Simulation summary

Ge2 Hf1 O8 Sn1 in Cmm2, orthorhombic | LAK | calculated smallest direct gap: 2.636 eV
Sc5In2N7 in C2/m | optB88-vdW | volume: 11.9 Å³/atom
Mg1 S6 Se2 Zn7 in P3m1, trigonal, -1.5% biaxial strain in the (0001) plane | r2SCAN+rVV10 | mean electron effective mass: 0.19 m_e
Al1 N1 in P63/mmc, hexagonal, started as NiAs type | RPBE | formation energy: -1.08 eV/atom; vs lab value: Al1 N1 (hexagonal, P63mc): formation enthalpy -318.6 kJ/mol
face-centered cubic Au | revPBE | density of states within about 0.2 eV of the Fermi level: 0.297 states/eV per atom | mean Fermi velocity: 13.20 10⁵ m/s | shear modulus (Hill average): 17.46 GPa | Young's modulus (Hill average): 50.06 GPa | elastic constant C11: 138.9 GPa | elastic constant C12: 118.2 GPa; vs lab value: shear modulus 28 GPa (hard), Young's modulus 80 GPa (fcc, 293 K), C11 186 GPa (fcc, single crystal, 298 K), C12 164.5 GPa (single crystal)
Mo1 Re1 S4, freestanding sheet, -0.8% biaxial strain in its plane | optB88-vdW | work function: 4.78 eV
B3 In1 N4 in P-43m, cubic | GFN1-xTB (tight binding) | elastic constant C44: 142.6 GPa | Poisson's ratio (Hill average): 0.287 | Vickers hardness (empirical estimate): 18.66 GPa | longitudinal speed of sound in a polycrystal: 8.971 km/s | transverse speed of sound in a polycrystal: 4.902 km/s | elastic Debye temperature: 807.0 K
Au4 La1 O8 Rb1 in I-4, tetragonal, -1.2% biaxial strain in the (001) plane | WC | calculated smallest direct gap: 1.532 eV
ordered Mg0.8Cd0.2S in R3m, rhombohedral | MACE-MPA-0 (machine-learned potential) | shear modulus (Hill average): 18.27 GPa | Young's modulus (Hill average): 49.40 GPa | elastic constant C11: 86.47 GPa | elastic constant C12: 43.42 GPa | elastic constant C13: 37.02 GPa | elastic constant C33: 91.27 GPa
ordered Mg0.5Zn0.5O in Cm, monoclinic | mBJ | calculated band gap: 3.77 eV; vs lab value: Mg0.5Zn0.5O (alloy): band gap 4.5 eV (film, metastable solid solution)
SnPbSi2O8 in Imm2, at 5 GPa | HSE06@PBE | calculated band gap: 3.26 eV
Nb1 O5 Ta1 in C2/m, monoclinic, -3.6% uniaxial strain along [010], other dimensions held | HSE06@PBE | calculated band gap: 4.16 eV